[AMSET without the carriers' screening of phonons (r²SCAN's bands fitted to HSE06's, with spin-orbit coupling)] rhombohedral GeSe (R3m), temperature: 300, bands: hse06, carriers: holes, doping: 19: hole POP scattering rate at 300 K (undoped crystal) = 27.9 per ps, AMSET thermopower at 300 K for 10¹⁹ cm⁻³ hole doping = 302 μV K⁻¹
[AMSET without the carriers' screening of phonons (r²SCAN's bands fitted to HSE06's, with spin-orbit coupling)] TiAuGa (F-43m, #216), temperature: 300, bands: hse06, carriers: holes, doping: 19: hole POP scattering rate at 300 K (undoped crystal) = 11.2 per ps, AMSET thermopower at 300 K for 10¹⁹ cm⁻³ hole doping = 487 μV K⁻¹